Computed values

Compound, Symmetry, Case, Functional, Remark, Surface energy [J/m²], measured
(010)-oriented GaAl2Sb3 surface, Imm2, 19.6 Å thin film, SevenNet-0+D3(BJ) (machine-learned potential), -, 0.7, -
(010)-oriented NbW surface, Cmmm, 11.2 Å thin film, DFT-PBEsol, doubtful: it includes the strain energy of another functional's geometry, 2.9, -
(11-20)-oriented O3-type NaCoO2 surface, -, 7.2 Å thin film, PBE+U, doubtful: it includes the strain energy of another functional's geometry, 2.0, -
LiBGeO4, I-4, "(100) surface, 11.4 Å film", DFT-PBE, -, 1.4, -
(001)-oriented Na4IrO4 surface, I4/m, 9.5 Å thin film, SevenNet-0 (machine-learned potential), -, 0.4, -
(110)-oriented PdNiSi2 surface, P2_1/m, 8.6 Å thin film, DFT-r2SCAN, doubtful: it includes the strain energy of another functional's geometry, 1.7, -
δ′-NbN, P63/mmc, "(10-10) surface, 5.1 Å film", DFT-PBEsol, -, 2.5, -
(110)-oriented NbNi2In surface, P4/mmm, 8.9 Å thin film, DFT-PBEsol, -, 1.4, -
(10-11)-oriented NiAl4 surface, R-3m, 9.8 Å thin film, DFT-PBE, -, 1.1, -
(11-20)-oriented ZrSiC2 surface, P6_3mc, 4.9 Å thin film, DFT-PBEsol, "doubtful: the cells may differ in a second way, such as a distortion that only some of them made, so their differences needn't come from the stated change", 1.6, -
(11-20)-oriented TeO3 surface, R-3c, 10.1 Å thin film, PBE+D4, doubtful: it includes the strain energy of another functional's geometry, 1.2, -
ZrO2, P42/nmc, "(100) surface, 9.1 Å film", vdW-DF, -, 1.5, "ZrO2 (tetragonal, P42/nmc): mean surface energy = 0.9 J/m² (nanostructure, surface enthalpy, nanocrystalline samples, area from XRD crystallite size, oxide melt solution calorimetry)"
(001)-oriented B20 CoSi surface, P2_13, 6.6 Å thin film, SevenNet-0+D3(BJ) (machine-learned potential), -, 2.1, -
(11-20)-oriented delafossite PdCoO2 surface, -, 8.6 Å thin film, PET-MAD-S 1.6 (machine-learned potential), -, 2.0, -
ZrFePdSi2, I-4m2, "(100) surface, 7.7 Å film", DFT-PBEsol, doubtful: it includes the strain energy of another functional's geometry, 2.3, -
(010)-oriented GeSi3C surface, Cm, 3.5 Å thin film, DFT-r2SCAN, doubtful: it includes the strain energy of another functional's geometry, 1.0, -
(001)-oriented PaC2 surface, I4/mmm, 9.1 Å thin film, DFT-PBEsol, -, 1.7, -
(11-20)-oriented wurtzite GaP surface, -, 3.9 Å thin film, DFT-PBEsol, doubtful: it includes the strain energy of another functional's geometry, 0.7, "GaP (F-43m): surface energy = 0.94 J/m² ((110) face, fracture energy, fracture experiments)"
ScCd3, P63/mmc, "(0001) surface, 9.8 Å film", DFT-PBEsol, doubtful: it includes the strain energy of another functional's geometry, 1.0, -
(10-10)-oriented AgAl surface, P-3m1, 7.7 Å thin film, WC, doubtful: it includes the strain energy of another functional's geometry, 0.9, -
HfWN2, P-6m2, "(11-20) surface, 7.4 Å film", DFT-PBE, -, 2.3, -
CdZn2S2Se, Imm2, "(100) surface, 8.0 Å film", revPBE, doubtful: it includes the strain energy of another functional's geometry, 0.3, -
(110)-oriented cubic AlP surface, -, 5.8 Å thin film, RPBE+D3, -, 1.1, -
(010)-oriented IrCu2Al3 surface, Cmmm, 6.3 Å thin film, DFT-r2SCAN, doubtful: it includes the strain energy of another functional's geometry, 1.4, -
InGaBiI, P63mc, "(10-10) surface, 13.2 Å film", DFT-PBE, -, 0.1, -
Ga2AlAs3, Cm, "(010) surface, 12.1 Å film", MACE-MPA-0 (machine-learned potential), -, 0.6, -
(11-20)-oriented GaAlPSb surface, P3m1, 8.2 Å thin film, PBE+D3(BJ), doubtful: it includes the strain energy of another functional's geometry, 0.6, -
(010)-oriented InGa3AsPSb2 surface, Cm, 4.2 Å thin film, DFT-r2SCAN, doubtful: it includes the strain energy of another functional's geometry, 0.5, -
Hg2Zn3S5, R3m, "(11-20) surface, 7.8 Å film", DFT-PBEsol, -, 0.3, -
MoB4, Immm, "(110) surface, 7.6 Å film", DFT-r2SCAN, -, 2.1, -
LaNiBN, P4/nmm, "(100) surface, 3.8 Å film", DFT-PBE, -, 1.4, -
ZrVSi, P4/nmm, "(100) surface, 7.4 Å film", PET-MAD-S 1.6 (machine-learned potential), -, 2.6, -